First-principles data

1. FeRuO₄(11-1) slab in No. 14, 0.75 O (out of O) termination above FeRuO₂, from the bulk band edges: DFT (r2SCAN) conduction band minimum below the vacuum level 5.82 eV
2. NH₄CsF₂ in No. 62, S replacing N (S_N), in equilibrium with the host's decomposition products: r2SCAN with HSE06 band edges formation energy in the +1 charge state with the Fermi level at the valence band maximum -2.78 eV, formation energy in the -1 charge state with the Fermi level at the valence band maximum 7.07 eV